{"formula": "gaseous OsOCl2", "case": "name: dichlorooxoosmium", "xc": "ωB97M-V//ωB97X-D3(BJ)", "Os 5d component of the MO emptied upon vertical ionization [%]": 69, "Cl 3p component of the MO emptied upon vertical ionization [%]": 30, "√⟨r²⟩ of the orbital emptied upon vertical ionization [Å]": 1.6}